Computed values

Compound  System  Theory  Remark  Result
atomic hydrogen occupying a subsurface interstice of nickel/silicon-terminated NiSi(010)  b < a < c setting, least strongly bound H of an adlayer of 10.4 nm⁻² (6/cell), others kept on the surface, lowest-energy site at 2.15 to 4.3 Å depth  rev-vdW-DF2  -  frequency ν of the softest of the three localized H modes with the host held fixed 614 cm^-1; middle of the three vibrational frequencies of H (host atoms fixed) 675 cm^-1; H local vibrational mode (LVM) frequency, highest of three, host frozen 1066 cm^-1
excess hydrogen atom in a-Ti₄₇N₃₃O₂₀  most stable position in a single cell, titanium neighbors at 1.84, 1.92, 1.95 and 2.19 Å  r²SCAN  a learned potential made the glass  frequency of the lowest of three localized H vibrations with the host held fixed 595 cm^-1; H vibrational frequency (host atoms fixed, middle of three modes) 1295 cm^-1; ν_max of the three H modes (host fixed) 1609 cm^-1